DFT results

1. m-ZrO2 (011) slab in vacuum (P21/c, 8 cation layers), each face with 1 O exchanged for NH per 38 Å²: HSE06 on r²SCAN+rVV10 geometries (remark: not checked against measurements; sensitive to the arrangement of H; the k-mesh can miss a band edge) electron affinity from the bulk CBM, averaged over both surfaces 1.76 eV
2. vacuum-separated HfO2 (111) slab containing 2 cation planes and constructed from the non-centrosymmetric orthorhombic structure (space group Pca2_1), c as the polar axis, unpassivated: HSE06 on r²SCAN+rVV10 geometries (remark: not checked against measurements; the k-mesh can miss a band edge) bulk-based EA of the positively polarized surface 1.47 eV, E_vac − E_CBM(bulk) at the negative polar face 2.35 eV
3. a free-standing (100) film of 4 cation layers cut from non-polar orthorhombic (Pbcn) Hf0.5Zr0.5O2, indexed on a 4.9 × 5.7 × 5.2 Å cell, Hf and Zr in alternate planes, bare: one-shot HSE06 on r²SCAN+rVV10 orbitals and geometries (remark: not checked against measurements; the k-mesh can miss a band edge) electron affinity from the bulk CBM, averaged over both surfaces 2.32 eV